{"compound": "Sc4HfTiIn6", "space_group": "No. 139", "method": "DFT (LDA)", "remark": "doubtful: it includes the strain energy of another functional's geometry", "formation energy from the elements [eV per atom]": -0.41}